{"compound": "SrAgGa2Sn", "space_group": "Imm2", "method": "r2SCAN meta-GGA", "crystallographic density Dx [g/cm^3]": 6.45}
{"compound": "Li15Ta16O48", "space_group": "R3", "method": "r2SCAN meta-GGA", "crystallographic density Dx [g/cm^3]": 7.42}
{"compound": "ordered Hg0.5Zn0.5O", "space_group": "R-3m", "method": "r2SCAN meta-GGA", "crystallographic density Dx [g/cm^3]": 9.20}
{"compound": "Sr2MgCu4Zn3", "space_group": "P-4m2", "method": "r2SCAN meta-GGA", "crystallographic density Dx [g/cm^3]": 5.54}
{"compound": "Mg2Ag5In2", "space_group": "Amm2", "method": "r2SCAN meta-GGA", "crystallographic density Dx [g/cm^3]": 8.05}
{"compound": "NH4K5Zn4Sn5S17", "space_group": "I-4m2", "method": "r²SCAN+rVV10", "crystallographic density Dx [g/cm^3]": 3.01}
{"compound": "Na2YbWO4(PO4)", "space_group": "Ibca", "method": "r2SCAN meta-GGA", "crystallographic density Dx [g/cm^3]": 5.08}
{"compound": "Sr(NO3)2", "space_group": "Fdd2", "method": "r2SCAN meta-GGA", "crystallographic density Dx [g/cm^3]": 2.91, "experiment": "Sr(NO3)2 (Pa-3): density = 2.986 g/cm³"}